First-principles data

With r²SCAN+rVV10, we obtain for BiTl2KBr6 (space group R3, rhombohedral) an average Bader volume of K of 21.2 Å^3, an average Bader volume of Tl of 35.5 Å^3, an average Bader volume of Bi of 22.0 Å^3 and an average Bader volume of Br of 41.7 Å^3.
With r²SCAN+rVV10, we obtain for Bi5Pt (space group Cm, monoclinic) an E_f of -0.03 eV/atom.
With r²SCAN, we obtain for Ta3NpNa4N8 (space group R-3m, rhombohedral) a Np 6d projected DOS at the Fermi level (states/eV per Np atom) of 0.022, a Np 5f projected DOS at the Fermi level (states/eV per Np atom) of 1.57, a Ta 5d projected DOS at the Fermi level (states/eV per Ta atom) of 0.25 and a N 2p projected DOS at the Fermi level (states/eV per N atom) of 0.039.
With r²SCAN, we obtain for BaTaO3 (space group Pm-3m) a shear modulus G of 100 GPa, a tensile modulus of 256 GPa, a Poisson's ratio ν of 0.28, a density of 8.88 g/cm^3, an inverse volume compressibility of 196 GPa and a universal anisotropy of 0.29.
Calculations on IrFe3Nb2 (space group R-3m, rhombohedral) with r²SCAN yield a net magnetization of 0.00 μ_B/atom.
Calculations on Zn11Nd3 (space group Immm, orthorhombic) with r²SCAN yield an E_f of -0.37 eV/atom.
With r²SCAN, we obtain for the Mössbauer signal from 193Ir nuclei in Ga2Ir3Fe3 (space group Pmmm, orthorhombic) a mean isomer shift δ with respect to metallic iridium of -0.47 mm/s.
Calculations on Li5Mn3Fe2O10 (space group P-1) with r²SCAN+U yield a principal EFG component V_zz at the Fe site of 2.12 ×10²¹ V/m² and a η of the EFG at Fe of 0.90.
With r²SCAN, we obtain for Ga2Ir3Ti (space group Cmmm, orthorhombic) a μ_0M_s of 0.13 T and a spin polarisation at the Fermi level of 24 %.
With r²SCAN, we obtain for ZnSiAsP (space group Cc, monoclinic) a shear modulus G of 54.1 GPa, a tensile modulus of 134 GPa, a Poisson's ratio ν of 0.24, a density of 4.11 g/cm^3, an inverse volume compressibility of 85.0 GPa and a universal anisotropy of 0.49.
With r²SCAN+rVV10, we obtain for Ta7S12 (space group C2/m, monoclinic) a net magnetization of 0.00 μ_B/atom.
With r²SCAN, we obtain for In2Pt5Rh (space group Pbam, orthorhombic) a reflectivity (450 nm) of 59 %, a reflectivity (550 nm) of 68 %, a reflectivity (633 nm) of 64 % and a reflectivity (650 nm) of 63 %.
Calculations on BaAcBS4 (space group P21/m) with r²SCAN yield an E_f of -1.85 eV/atom.
With r²SCAN, we obtain for InZnIr2Co2Hf2 (space group P-4m2, tetragonal) an electronic density of states N(E_F) with SO coupling of 0.28 per eV per atom.
With r²SCAN, we obtain for NiY4S3 (space group P2/c, monoclinic) an average partial charge on yttrium by Bader partitioning of 1.72 e, an average partial charge on nickel by Bader partitioning of -2.10 e and an average partial charge on sulfur by Bader partitioning of -1.60 e.
With r²SCAN, we obtain for CuRh3Ni4 (space group I4/mmm, tetragonal) a Ni 3d projected DOS at the Fermi level (states/eV per Ni atom) of 0.80, a Rh 4d projected DOS at the Fermi level (states/eV per Rh atom) of 0.78 and a Cu 3d projected DOS at the Fermi level (states/eV per Cu atom) of 0.21.
With r²SCAN+rVV10, we obtain for Pt2Ba3Sb4 (space group C2/m, monoclinic) a density of states at the Fermi level of 0.35 per eV per atom.
With r²SCAN, we obtain for ordered TaGa1.5Al0.5 (space group C2/m, monoclinic) a principal EFG component V_zz at the Al site of 2.71 ×10²¹ V/m², a η of the EFG at Al of 0.12, a modulus of the aluminum nuclear quadrupole coupling e²Qq/h of 9.61 MHz and a highest zero-field quadrupole resonance frequency of the Al nuclei of 2.87 MHz.
With r²SCAN, we obtain for PdBiSr2O6 (space group P21/c, monoclinic) an elastic stiffness C46 of 1.9 GPa.
With r²SCAN+U, we obtain for TiFe3Bi3SrO12 (space group R3, rhombohedral) a computed band gap of 2.63 eV.
Calculations on Ga2PtRhLa (space group P4/nmm, tetragonal) with r²SCAN yield an E_f of -0.93 eV/atom.
Calculations on Pt8Ca3Ge (space group R3m, rhombohedral) with r²SCAN yield a Ca 3d projected DOS at the Fermi level (states/eV per Ca atom) of 0.23, a Pt 5d projected DOS at the Fermi level (states/eV per Pt atom) of 0.49, a Ge 4s projected DOS at the Fermi level (states/eV per Ge atom) of 0.024 and a Ge 4p projected DOS at the Fermi level (states/eV per Ge atom) of 0.90.
With r²SCAN, we obtain for SnCu3Se2S2 (space group C2, monoclinic) a compression modulus of 74 GPa.
With r²SCAN, we obtain for RaGaBO3F2 (space group P63/m, hexagonal) an effective mass of electrons of 0.45 m₀.